DFT results

orthorhombic indium aluminum nitride (InAlN$_2$) (Pna2$_1$), zinc replacing aluminum by the study of a defect in HSE06 (with r²SCAN's lattice and size correction) -> acceptor transition level of the defect above the valence band maximum (HSE06) 0.85 eV, ionisation energy of the defect's deepest level with respect to the nearer band edge (HSE06) 0.85 eV
orthorhombic BiSeBr (bismuth selenide bromide) (Pnma), polonium replacing bismuth by the study of a defect in HSE06 (with r²SCAN+rVV10's lattice and size correction) -> acceptor transition level of the defect above the valence band maximum (HSE06) 1.78 eV, ionisation energy of the defect's deepest level with respect to the nearer band edge (HSE06) 0.43 eV, dopant donor level below the CBM (HSE06) 0.43 eV